Simulation summary

[r2SCAN+rVV10, from the Fermi surface] Y7Mg3Ru4Cl2 in P4mm: mean plasma frequency = 2.67 eV
[PBEsol, from the Fermi surface] MoNiP2 (molybdenum nickel phosphide) in #194: mean plasma frequency = 3.59 eV
[r2SCAN, from the Fermi surface] Y4GaGe2 in I-42d: mean plasma frequency = 1.94 eV
[r2SCAN, from the Fermi surface] ordered Ti2In0.5Al0.5N in #164: mean plasma frequency = 3.30 eV
[r2SCAN+rVV10, from the Fermi surface] Br1 C1 La1 in #12: mean plasma frequency = 3.13 eV
[r2SCAN+rVV10, from the Fermi surface] Sc5Re2C7 (scandium rhenium carbide) in #65: mean plasma frequency = 2.96 eV
[r2SCAN+rVV10, from the Fermi surface] ScZn10Al2 in Immm: mean plasma frequency = 5.05 eV
[r2SCAN, from the Fermi surface] Ti-Mo compound TiMo2 in #164: mean plasma frequency = 5.97 eV